DFT results

Q: What does RPBE//rev-vdW-DF2 give for the reaction Ru(CH2CHCHCH2)(PhEt)* → Ru(CH2CHCHCH2)* + PhEt* on Ru(0001) precovered with 7.5 CO per nm² (1.59 nm² cell, PhEt: ethylbenzene) (remark: an adsorbate's ring lies on the surface, and has nearly left its metal; an adsorbed state may be short-lived; the reactant is unbound in this method, so this means little)?
A: The transition-state energy relative to the adsorbed reactant is 0.54 eV.